formula; space group; system; theory; remark; result
SiH3(NMe2) adsorbed on fluorinated bixbyite In2O3(111), with 10.1 F per nm²; -; non-dissociative adsorption, θ = 0.56 nm⁻²; r2SCAN+rVV10; one of several forms of this termination; "adsorbate charge state from Bader charge analysis (net charge, electron gain negative) 0.22 e; adsorption-induced vacuum level shift -0.71 eV"
wurtzite gallium mononitride; -; N–Fe defect pair (N_i–Fe_Ga), charge 0, spin 2, about Cs symmetry, nucleus: N with 1 N at 1.31 Å, 1 Fe at 1.77 Å and 1 Ga at 1.86 Å, part of the defect, 1.77 Å from the atom with the most spin; DD-PBE0 on HSE06 geometries; -; "¹⁴N Fermi contact hyperfine constant 2.88 MHz; ¹⁴N anisotropic hyperfine constant b (A∥ = a + 2b) 5.00 MHz; ¹⁴N NQCC -3.54 MHz; Voronoi atomic spin population ρ 0.208 electrons"
the gas-phase ligand exchange WH2(O)Cl2 + AlH3 → WH3(O)Cl + AlH2Cl; -; -; PW6B95-D3(BJ)//ωB97X-D3(BJ); not checked against measurements; enthalpy change of the reaction at 298 K -58.0 kJ/mol
β-Si3N4(0001) terminated with 6.0 NH2 and 6.0 NH groups per nm²; -; reaction N-H* + SnMe4 → N-SnMe3* + CH4 (first ligand exchange), calculated in a cell of 1.50 square nanometers; r2SCAN+rVV10; -; "zero-point vibrational energy (ZPVE) correction to the barrier from the adsorbed state -0.12 eV; zero-point energy correction to the transition-state energy relative to the separated reactants -0.12 eV; ZPE contribution to the adsorption energy of the intact reactant 0.00 eV; zero-point energy correction to the reaction energy (separated reactants to separated products) -0.05 eV"
In-Zn-O in the amorphous phase (In:Zn at. ratio 2:1); -; "O atom (bonded to 4 In; 3.70 Å from the defect) at an O vacancy holding one H (charge +1; as H on metal; the missing O was bonded to 3 In and 1 Zn; nearest metals In at 2.3 Å, In at 2.4 Å, In at 2.4 Å, Zn at 2.7 Å and In at 2.9 Å)"; r2SCAN meta-GGA; "such values missed their lab check; a learned potential made the glass; the structure isn't a minimum in HSE06; includes a lasting rearrangement of the glass"; "¹⁷O quadrupolar coupling constant C_Q 1.93 MHz; EFG asymmetry parameter η 0.46"
reaction Ru(EtCp)(dmpd)* → Ru(EtCp)* + dmpd* on Ru(10-15) precovered with 1.2 (EtCp) per nm²; -; 1.69 nm² cell, dmpd: 2,4-dimethylpentadienyl; rev-vdW-DF2; -; "Ru-C separation at the saddle point for the dissociating bond 2.79 Å; modulus of the imaginary harmonic frequency of the transition structure on a rigid slab 64 cm⁻¹; total net Bader charge of the adsorbed species in the TS geometry -0.44 e; zero-point energy correction to the forward activation energy 0.01 eV"
amorphous SiO2 with 4.1 OH per nm²; -; "band of the Si-O stretch of OH bonded to Si (mixed with the Si-O stretch of O bonded to Hf and Si; one mode per cell) at the reacting site before the step (O)2Hf(NEtMe)2* + H2O → (O)2Hf(NEtMe)(OH)* + HNEtMe (earlier: Hf(NEtMe)4 binds at O-H and loses NEtMe as HNEtMe, then the grafted group loses NEtMe as HNEtMe to another O-H), 1.5 nm² cell"; DFT (PBEsol); "not checked against measurements; one small patch, and a learned potential made the glass"; integrated IR absorption intensity per cell, polarised along the surface normal 2.0 km/mol
Ga-Zn-O in the amorphous phase (Ga:Zn at. ratio 1:2); -; "O atom (bonded to 2 Ga and 1 Zn; 3.45 Å from the defect) at an O vacancy (charge +2; the missing O was bonded to 1 Ga and 2 Zn; nearest metals Ga at 1.9 Å, Zn at 2.6 Å, Zn at 3.0 Å, Ga at 3.0 Å and Zn at 3.6 Å)"; LAK on r2SCAN geometries; "such values missed their lab check; a learned potential made the glass"; ¹⁷O quadrupolar coupling constant C_Q 4.19 MHz
Ti2AlC; P6_3/mmc; Pt substituting for C; optB86b-vdW on r2SCAN geometries; not checked against measurements; dissolution energy of Pt with bulk Pt and diamond as reference states 5.13 eV
In-Ga-O in the amorphous phase (In:Ga at. ratio 1:1); -; "O atom (neighbours Ga at 1.84 Å (which has 4 O), In at 2.08 Å (5 O), In at 2.14 Å (5 O); 3.66 Å from the defect) at an O vacancy (charge +2; the missing O was bonded to 1 In and 2 Ga; nearest metals Ga at 1.7 Å, Ga at 1.8 Å, In at 2.1 Å, Ga at 2.9 Å and Ga at 3.2 Å), smeared by 1 eV, energy axis anchored to the peak position measured for ZnO"; LAK with a full core hole on r2SCAN geometries; "such values missed their lab check; a learned potential made the glass; includes a lasting rearrangement of the glass"; "leading-edge position of the O K-edge XAS at σ_abs = 0.25 Mb 531.97 eV; E_centroid (O K-edge XAS, 528–548 eV) 538.40 eV; energy of the sole O K-edge XANES peak 533.5 eV"
polar orthorhombic (Pca21) HfO2 with La on 12.5% of the cation sites and compensating vacancies on 3.12% of the O sites, with the dopants filling adjacent cation planes in turn, normal to the polar phase's b axis; -; stress-free, Hf28La4O62 cell, uniform polarization reversal with oxygen crossing the cation planes, through Pbcm; HSE06 on r2SCAN+rVV10 geometries; "not checked against measurements; includes an atom's hop to another site"; polarisation switching barrier 157.2 meV per formula unit
o-hafnium(IV) oxide; Pca2_1; Sc–C defect pair (Sc_Hf–C_O), charge 0, spin 1/2, on the O site with 3 Hf at a mean 2.10 Å, about C1 symmetry, nucleus: Hf with 6 O at 2.08 to 2.31 Å and 1 C at 2.35 Å, 2.35 Å from the atom with the most spin; HSE06 hybrid DFT; "this charge is never the stable one; the electron may be partly the host's own; the isotropic part lacks core polarization"; "A_iso(¹⁷⁷Hf) 98.4 MHz; ¹⁷⁷Hf anisotropic hyperfine parameter b (A∥ = a + 2b) 7.47 MHz"
the reaction MoOCl4* → MoOCl3* + Cl* on Mo(110) precovered with 14.3 Al per nm²; -; 1.12 nm² cell; r2SCAN+rVV10//rev-vdW-DF2; "the same calculation in rev-vdW-DF2 missed its lab check on clean surfaces' barriers; the clean surface's value is doubtful"; change in transition-state energy from the clean surface, with both energies relative to the gas 2.17 eV
In-Ga-Zn oxide (amorphous, 1:1:2 metal atomic ratio); -; "O atom (bonded to 1 Ga and 3 Zn; 3.55 Å from the defect) at an O vacancy holding one H (charge -1; as H on metal; the missing O was bonded to 1 Ga and 2 Zn; nearest metals Zn at 1.6 Å, Ga at 1.7 Å, Zn at 2.1 Å, Zn at 3.2 Å and Ga at 3.3 Å)"; r2SCAN meta-GGA; "not checked against measurements; a learned potential made the glass; it may ionize in a larger cell; metals trap two of the electrons, and in HSE06 such forms are almost never as stable as charge +1; without the cell's charged background, about 0.2 eV higher per unit of positive charge; with the core hole its sign may differ"; "initial-state chemical shift of the O 1s binding energy from its mean in the defect-free film 0.15 eV; initial-state chemical shift of the O 1s XPS binding energy from the same atom's defect-free value -0.02 eV"
molybdenum monophosphide; P-6m2; O at an interstitial site, most favorable position, O surrounded by 3 Mo and 6 P atoms, supplied by H2O decomposition with H2 evolution; r2SCAN meta-GGA; not checked against measurements; "heat of solution without zero-point correction 2.72 eV; heat of solution with zero-point correction 2.51 eV"
zinc blende gallium(III) antimonide; -; K substituting for Ga; r2SCAN+rVV10 with HSE06 band edges; "an unsure finite-size correction; spin-orbit coupling matters here, and is left out; a charge may not be stable"; "(1-/2-) charge transition level above the VBM 0.45 eV; (1-/2-) charge transition level below the CBM 0.43 eV"